First-principles data

Ba2 F1 N1 [R-3m, rhombohedral], P = 4 GPa by GW (G0W0 from PBE) → calculated lowest direct bandgap 1.676 eV